- orthorhombic antipolar Hf0.5Zr0.5O2 (space group No. 61, Pbca) containing lanthanum on 12.5% and tantalum on 12.5% of its cation sites, stress-free, one quasi-random Hf12Zr12La4Ta4O64 cell: r2SCAN+rVV10 (remark: not checked against measurements; the polar phase is strongly distorted) total energy difference with respect to the polar Pca2_1 polymorph -4.7 meV per formula unit